First-principles data

- CaZnP (C2/m): PET-OMAD-S (machine-learned potential) formation energy from the elements -0.78 eV/atom
- Sr2MnS2F2 (P-4m2), neutral antisite Mn on the Sr sublattice, 28-atom cell, from the pure elements: MS1 (remark: doubtful: it includes the strain energy of another functional's geometry) ΔE_f 4.13 eV
- Mg2Tl(10-10) slab (P-62m), 14.1 Å film: DFT (LDA) (remark: doubtful) density of electronic states g(E) within roughly 0.2 eV on either side of the Fermi level 0.349 states/eV per atom
- CrRh4 (I4/m): DFT (PBEsol) a-axis lattice constant 5.920 Å, lattice constant c 3.757 Å, density 11.70 g/cm^3, ⟨d_NN⟩ 2.626 Å, shortest nearest-neighbor distance 2.623 Å
- Ni3Cu (Cmmm), neutral vacant Ni site (next to 4 Cu and 8 Ni), 32-atom cell: DFT (r2SCAN) density of electronic states g(E) within roughly 0.4 eV on either side of the Fermi level 1.040 states/eV per atom, near-E_F spin polarization -67.42 %, total magnetization of the cell 14.17 Bohr magnetons, max. atomic spin moment m_s 0.714 Bohr magnetons
- Ca3Au4Ge2 (C2/m): DFT (r2SCAN) cell volume per atom 21.8 A^3/atom
- W3Cr2 (P4/mmm): DFT (PBEsol) bulk modulus K 304 GPa
- HgZn2Te3 (C2), neutral antisite Hg on the Te sublattice (4-fold site), 24-atom cell: hybrid DFT (HSE06) theoretical widest band gap in the vicinity of the Fermi level 0.460 eV, theoretical E_LUMO − E_HOMO 0.104 eV
- BaFeCoP2 (I-4m2), neutral Fe-on-Co antisite, 25-atom cell, from the pure elements: vdW-DF-cx (remark: doubtful: it includes the strain energy of another functional's geometry) ΔE_f 0.08 eV
- BaIrIn4 (Pmma), In-site Ga (next to 2 Ir), 1 in 16: DFT (r2SCAN) density of electronic states g(E) within roughly 0.4 eV on either side of the Fermi level 0.341 states/eV per atom
- ordered Ta0.875Nb0.125(100) slab (I4/mmm), 7.0 Å film: DFT (r2SCAN) vacuum work function 4.87 eV
- Zr3SSe3Te2 (P3m1), Zr-site Sc (site 3 of 3), 1 in 12: HSE06+D3(BJ) (remark: doubtful: it includes the strain energy of another functional's geometry) substitution energy E_sub -0.33 eV